Simulation summary

Calculations on one Ta atom on free-standing monolayer 1H-MoTe2 with one Mo vacancy with r²SCAN+rVV10 (remark: not checked against measurements; leaving the opening costs more) yield a ΔE‡ for passage through the sheet from the most stable site of 7.47 eV. Calculations on a free-standing 2.36 nm thick (111) film of Al3Sc (space group Pm-3m) (10 atomic layers) with RPBE on rescaled r²SCAN geometries (remark: not checked against measurements) yield a formation energy per atom relative to the parent bulk crystal at 0 K of 0.101 eV atom⁻¹ and a surface excess energy based on nominal area at 0 K of 1.10 J/m². Calculations on the gas-phase reaction SiMe3(tBu) → SiMe3 + tBu with PBE0-D3(BJ) yield a bond strength as the dissociation enthalpy at T = 298 K of 320.5 kJ mol⁻¹ and a reaction entropy at a temperature of 298 K and a pressure of 1 bar of 206 J/(mol K). With r2SCAN, we obtain for polar orthorhombic (Pca21) HfO2 with Al on 3.12% of the cation sites and F on 1.56% of the anion sites (σ = 0, Hf31AlO63F SQS (one configuration), lowest path found for P reversal of 32 f.u., no constraint on the path) (remark: not checked against measurements) a transition-state energy for polarization switching, relative to the initial polar state of 69.3 meV per formula unit.